Simulation summary

Within r2SCAN+rVV10, an unsupported 8-cation-layer HfO$_{2}$ ($\bar{1}$01) slab cleaved from the monoclinic P21/c phase (each surface carrying 1 added HF per 35 Å²) (remark: not checked against measurements) is found to have a surface excess stress parallel to the cell edge of length 5.18 Å (positive values indicate tension) of 0.38 N/m, a diagonal component of the surface stress tensor perpendicular to the 5.18 Å lattice vector (tension taken as positive) of 2.43 N/m and a magnitude of the surface stress f$_{xy}$ (x along the 5.18 Å cell edge) of 0.01 N/m.

a slab model of the orthorhombic Pbcn ZrO$_{2}$ (100) surface (free-standing, 6 cation layers) (bare slab, Miller indices for a 5.0 × 5.6 × 5.2 Å cell) was studied in r2SCAN+rVV10 (remark: not checked against measurements; the Pbcn crystal isn't quite a minimum; it may have no barrier to the lower form; only metastable), where its surface excess stress parallel to the cell edge of length 5.18 Å (positive values indicate tension) equals 4.17 N/m, its diagonal component of the surface stress tensor perpendicular to the 5.18 Å lattice vector (tension taken as positive) equals 10.48 N/m and its magnitude of the surface stress f$_{xy}$ (x along the 5.18 Å cell edge) equals 1.00 N/m.